Calculated properties

formula	symmetry	system	functional	remark	result
Ta2NbWSe8	Pmm2	-	LAK	doubtful: it includes the strain energy of another functional's geometry	ΔHf -0.8 eV per atom
cubic CoCu3Mo4Nb4Ti4	No. 215	-	HISS	-	density of states within about 0.4 eV of the Fermi energy 0.609 states/eV per atom; degree of spin polarisation around EF 10.35 %; maximum local spin moment 1.814 μB
trigonal Fe2Si	No. 164	+1.6% strain along [0001], no Poisson relaxation	LDA	-	density of states within about 0.2 eV of the Fermi energy 0.656 states/eV per atom; degree of spin polarisation around EF 38.43 %; maximum local spin moment 2.448 μB; magnetocrystalline anisotropy per atom (positive favours an easy axis over an easy plane) -0.043 meV/atom; magneto-crystalline anisotropy energy (MAE) per volume (positive values favour an easy axis) -0.664 MJ/m³; local orbital moment on the most magnetic species 0.016 μB
orthorhombic AgInTe2	No. 33	-	r²SCAN	-	median of the optical transition energies 3.885 eV
NiSeBr	C2/m	-	HSE	-	calculated direct gap Eg,dir 0.799 eV
monoclinic Cu2GeS3	No. 8	-	HSE12	-	density of states within about 0.4 eV of the Fermi energy 0.108 states/eV per atom
trigonal In2SeTe	No. 164	-	BEEF-vdW	-	mean atomic volume 37 Å3/atom
Ca2Pd6B	Fm-3m	-	WC	-	calculated E_gap 0.0 eV
trigonal Cd3Pb2S6Sn	No. 156	-	GGA-PBEsol	-	arithmetic mean of the Voigt and Reuss shear moduli 31.15 GPa; aggregate Young's modulus Y (VRH) 81.56 GPa; elastic tensor component C11 108.9 GPa; elastic tensor component C12 49.89 GPa; elastic tensor component C13 54.72 GPa
monoclinic InLaN8Sc6	No. 12	-	LDA	doubtful: it includes the strain energy of another functional's geometry	ΔHf -1.8 eV per atom
rhombohedral Al2O6Zn3	No. 160	-	r²SCAN	-	density 5.003 g/cc; average nearest-neighbor distance ⟨dNN⟩ 1.920 Å; lattice parameter along the a axis 3.100 Å; unit-cell edge length c 41.40 Å; avg. NN distance at the Zn site (4 neighbors) 1.947 Å
Cd3HgS2Se2	R3m	+1.6% biaxial strain in the (11-20) plane	Stillinger-Weber (force field)	-	strain energy per atom 4.722 meV/atom; average in-plane stress (tensile positive) 1.782 GPa
monoclinic AlGaLa4Ru4	No. 5	biaxial ε∥ = -2.4%, (100) plane	r²SCAN	-	mean atomic volume 22 Å3/atom
Ag2ZnSnS2Te2	Aem2	-	GGA-PBEsol	-	ΔHf -0.2 eV per atom
rhombohedral Ba3O9Sc4	No. 148	-	HSE	-	calculated direct gap Eg,dir 5.387 eV
monoclinic GeHfO4	No. 12	-	SCAN	-	effective mass of electrons 0.48 m_e
tetragonal Se4V5	No. 87	-	HSE	-	density of states within about 0.2 eV of the Fermi energy 0.420 states/eV per atom
tetragonal As2Ga7P5	No. 119	-	MACE-MPA-0+D3(BJ) (machine-learned potential)	-	K0 83 GPa
Pd5AuP	P4/mmm	-	r²SCAN	-	K0 177 GPa
tetragonal Fe4NiTi5	No. 123	-	SevenNet-0 (machine-learned potential)	-	lowest optical phonon frequency at Γ (imaginary shown as negative) 44.24 1/cm
Ru5Ni2Ge4	P3m1	-	GGA-PBEsol	-	ΔHf -0.1 eV per atom
monoclinic Co2Cu8Pt	No. 12	-	optPBE-vdW	-	calculated E_gap 0.0 eV
triclinic C2Cl16Si6	No. 2	pressure: 4.5 GPa	HSE06+D3	-	lattice parameter along the a axis 8.042 Å; lattice parameter b 8.411 Å; unit-cell edge length c 8.572 Å; density 2.552 g/cc; average nearest-neighbor distance ⟨dNN⟩ 1.964 Å; minimum first-shell distance around Si 1.873 Å
monoclinic Cu4HgSe6Sn2Te2Zn	No. 8	+3% [010] uniaxial strain	optPBE-vdW	-	calculated E_gap 0.0 eV
Tl3SO3F3	R3	-	HSE	-	calculated direct gap Eg,dir 3.420 eV; median of the optical transition energies 8.274 eV
trigonal MoN6W5	No. 156	biaxial ε∥ = -2%, (0001) plane	MACE-MPA-0 (machine-learned potential)	-	strain energy per atom 12.91 meV/atom; average in-plane stress (tensile positive) -9.627 GPa
orthorhombic AuCuMn4Pt2	No. 21	-	HSE	-	calculated E_gap 0.0 eV
tetragonal Ba2GaO4	No. 139	-	GGA-PBEsol	-	density of states within about 0.2 eV of the Fermi energy 1.226 states/eV per atom; arithmetic mean of the Voigt and Reuss shear moduli 39.77 GPa; aggregate Young's modulus Y (VRH) 105.1 GPa; elastic tensor component C11 156.1 GPa; elastic tensor component C12 59.46 GPa; elastic tensor component C13 73.13 GPa
tetragonal As2NbSi2Ti	No. 99	-	HSE	-	lowest optical phonon frequency at Γ (imaginary shown as negative) 117.2 1/cm
monoclinic Sb2Sc2Se3Te3	No. 6	-	HSEsol	-	calculated E_gap 0.7 eV
cubic IrMnSnTi	No. 216	-	PBE0	-	mean atomic volume 15 Å3/atom
hexagonal Cs5KSb2	No. 187	-	HSE	-	calculated direct gap Eg,dir 0.837 eV